DFT results

According to PBEsol on HSE06 geometries, Ga_{As} in GaAs (charge +1, spin 3/2, about Td symmetry, nucleus: As with 4 Ga at 2.45 Å, 6.95 Å from the atom with the most spin, mean of 12 alike) (remark: the ground state is unsure; the isotropic part lacks core polarization; in a test radical the isotropic part was over 25% off the all-electron value) has an isotropic ⁷⁵As hyperfine coupling a of 0.61 MHz and an axial ⁷⁵As hyperfine coupling b (A∥ = a + 2b) of 0.63 MHz.

At the r²SCAN on HSE06 geometries level, As on Si's site next to interstitial H in alpha-quartz SiO2 [P3221] (charge +1, spin 1/2, about C1 symmetry, nucleus: As with 4 O at 1.71 to 2.20 Å, part of the defect and with the most spin) (remark: this charge is never the stable one; the isotropic part lacks core polarization; in a test radical the isotropic part was over 25% off the all-electron value) shows an isotropic ⁷⁵As hyperfine coupling a of 3974 MHz and an axial ⁷⁵As hyperfine coupling b (A∥ = a + 2b) of 106 MHz.